- hexagonal KVSe2(11-20) slab (space group P63/mmc, No. 194), film thickness 5.2 Å: HSE06 hybrid DFT (remark: doubtful: the cells may differ in a second way, such as a distortion that only some of them made, so their differences needn't come from the stated change) calculated minimum direct energy gap 1.306 eV
- TaVSi (space group Pnma), Al substituting for Si, 1 in 8: HSE06 hybrid DFT DOS near EF (about ±0.4 eV) 0.288 states/eV per atom
- triclinic Sn5Ge3Si6 (space group P1, No. 1), Sn_Si^{×} (next to 2 Ge, 1 Si and 1 Sn), 28-atom supercell, referenced to the pure elements: r2SCAN+rVV10 (remark: doubtful: it includes the strain energy of another functional's geometry) formation enthalpy -0.06 eV
- cubic Cu6InO8 (space group Fm-3m, No. 225): r2SCAN+rVV10 DOS near EF (about ±0.4 eV) 0.427 states/eV per atom
- Zr4NiGe (space group I422), neutral Ge vacancy, 24-atom cell: DFT (PBEsol) DOS near EF (about ±0.4 eV) 1.166 states/eV per atom
- orthorhombic Ag2La4HgSn (space group Pmmm, No. 47), Cd_Ag (site 2 of 2), 25% Cd doping: r2SCAN+rVV10 DOS near EF (about ±0.4 eV) 0.940 states/eV per atom
- hexagonal ScCo2(10-10) slab (space group P63/mmc, No. 194), film thickness 4.1 Å: DFT (PBEsol) spin polarization around the Fermi energy -56.88 %, max. atomic spin moment ms 1.372 μB
- beta-nickel monoaluminide, Cd_Ni, 1 out of 16: optB86b-vdW (remark: doubtful: it includes the strain energy of another functional's geometry) ΔE_sub 2.59 eV
- tetragonal La2Cu3ZnAl4 (space group P-4m2, No. 115), Cu_Al^{×} (site 1 of 3), 30-atom supercell, referenced to the pure elements: r2SCAN meta-GGA formation enthalpy 1.18 eV
- rhombohedral Ga5N3P2 (space group R3m, No. 160), P_Ga^{×} (site 3 of 5), periodic cell with 30 atoms: DFT (PBEsol) (remark: doubtful: the cell's symmetry or starting geometry may have kept it from a lower structure) DOS near EF (about ±0.4 eV) 0.148 states/eV per atom
- triclinic VGaF6 (space group P-1, No. 2): WC magnetization M 0.25 μ_B/atom
- Mn5Si3-type Zr5Si3 (space group P63/mcm), Sn substituting for Si, 1 in 12: HSE06 hybrid DFT DOS near EF (about ±0.4 eV) 0.382 states/eV per atom
- orthorhombic indium dibromide (InBr2) (space group Pnna, No. 52), (001)-oriented surface, film thickness 5.2 Å: HSE06 hybrid DFT surface formation energy 0.02 J/m^2
- hexagonal NbMoSe2Te2 (space group P-6m2, No. 187), Fe_Nb, 1 out of 4: rev-vdW-DF2 ΔE_sub 1.79 eV
- tetragonal Rb4Cl3Br (space group I4/mmm, No. 139): DD-r2SCANH calculated width of the largest electronic gap close to EF 8.119 eV, calculated energy gap between occupied and unoccupied states 8.119 eV
- triclinic InGa5Al2Sb8 (space group P1, No. 1), Ga_i^{×}, 32-atom supercell, referenced to the pure elements: PET-OMat-S (machine-learned potential) formation enthalpy 0.90 eV